Simulation summary

compound, space group, functional, remark, result
intermetallic GaAlBi, P-1, r2SCAN, -, colour CIELAB (L*) 89; colour CIELAB (a*) 1; colour CIELAB (b*) 0.00; colour CIELAB (C*) 1
Y5SeS4, C2/m, r2SCAN, -, resistivity times mean free path along worst axis 17.6 ×10⁻¹⁶ Ω m²
C16H12Cd3N2O16, P-1, r2SCAN+rVV10, -, distance to the next valence band 0.04 eV
barium iridium gold nitride Ba2IrAuN, P4/mmm, r2SCAN+rVV10, -, mean Bader basin volume (Ba) 25.2 Å³; mean Bader basin volume (Ir) 26.9 Å³; mean Bader basin volume (Au) 33.6 Å³; mean Bader basin volume (N) 12.1 Å³
LaGaSi, P3m1, r2SCAN, -, mean Bader basin volume (La) 23.5 Å³; mean Bader basin volume (Ga) 20.8 Å³; mean Bader basin volume (Si) 23.7 Å³
intermetallic Cu2IrIn, P4/mmm, r2SCAN, -, mean Bader charge (Cu) 0.07 e; mean Bader charge (Ir) -0.85 e; mean Bader charge (In) 0.70 e
thulium tin germanide TmSnGe, Cmcm, r2SCAN, -, wavelength (dip in reflectance) 530 nm; reflectance (dip in reflectance) 49 %
lanthanum copper silicide La11Cu4Si6, C2/m, r2SCAN, -, resistivity times mean free path along worst axis 134 ×10⁻¹⁶ Ω m²; spin polarisation of current 28 %
Sc4Ru3Sn, R-3m, r2SCAN, -, states at Fermi level with spin-orbit coupling 0.44 per eV per atom
TlTc(SO4)2, R-3, r2SCAN, -, energy above hull 21 meV/atom; cohesive energy 4.46 eV/atom; density 4.85 g/cm³; formation energy with spin-orbit coupling -1.361 eV/atom
intermetallic TiCoPd2, P4/mmm, r2SCAN, -, interband ε2 (3 eV) 19; interband ε2 (5 eV) 6.8
K2AgAsO4, I-4, r2SCAN, -, r2SCAN gap without the coupling 2.09 eV
La2TeS2, P-3m1, r2SCAN+rVV10, -, bulk modulus 59 GPa
HfPt6Cu, P4/mmm, r2SCAN, -, resistivity times mean free path along worst axis 10.3 ×10⁻¹⁶ Ω m²
intermetallic LaMg2Ni2, C2/m, r2SCAN, -, field gradient Vzz (La) -9.61 ×10²¹ V/m²; field gradient's asymmetry (La) 0.25; quadrupole coupling size (La) 47.9 MHz; highest NQR line (La) 10.2 MHz; field gradient Vzz (Mg) -1.78 ×10²¹ V/m²; field gradient's asymmetry (Mg) 0.16
Cu2NiGeTe4, I-42m, HSE06, -, sizes of the largest moments within atomic spheres (Ni) 0.98 μB
Ca2MgAu3Zn4, P-4m2, r2SCAN, -, colour CIELAB (L*) 90; colour CIELAB (a*) 0.00; colour CIELAB (b*) 7; colour CIELAB (C*) 7
potassium manganese indium chloride K2MnInCl6, P-1, r2SCAN+U+rVV10, -, electron mass (at 12° from b) 0.72 m_e; electron mass (at 13° from the normal to the bc plane) 1.0 m_e; electron mass (normal to the ab plane) 10 m_e
YPd15Sb4, P4/mmm, r2SCAN, -, "electrons per atom (filled shells, Y 4d) 2.0; band centre from the Fermi level (filled shells, Y 4d) -3.09 eV; electrons per atom (filled shells, Pd 4d) 9.4; band centre from the Fermi level (filled shells, Pd 4d) -3.08 eV; electrons per atom (filled shells, Sb 5s) 1.6; band centre from the Fermi level (filled shells, Sb 5s) -10.12 eV"
cesium lithium copper bromide Cs3LiCu2Br8, C2/m, r2SCAN+U+rVV10, -, "electrons per atom (filled shells, Cs 5p) 6.0; band centre from the valence band top (filled shells, Cs 5p) -6.85 eV; electrons per atom (filled shells, Cu 3d) 9.4; band centre from the valence band top (filled shells, Cu 3d) -3.41 eV; electrons per atom (filled shells, Br 4p) 5.6; band centre from the valence band top (filled shells, Br 4p) -1.50 eV"
strontium gallium germanide Sr3Ga2Ge4, C2/m, r2SCAN, -, absorption of a small sphere in water (400 to 700 nm) 9.7 μm²/μm³; absorption of a small sphere in water (700 to 1350 nm) 9.2 μm²/μm³
manganese iron silicide Mn2FeSi, F-43m, r2SCAN, "metallic, and in good metals electrons carry most of the heat", bulk over shear modulus 1.36; longitudinal sound speed 6.15 km/s; transverse sound speed 3.75 km/s; mean sound speed 4.14 km/s; Debye temperature 549 K; minimum lattice thermal conductivity 1.5 W/(m K)
intermetallic Ag6Ga, R-3, r2SCAN, -, volume 17.2 Å³/atom
Nb4AlC2S, P-6m2, r2SCAN, -, "electrons per atom (filled shells, S 3p) 4.5; band centre from the Fermi level (filled shells, S 3p) -5.89 eV"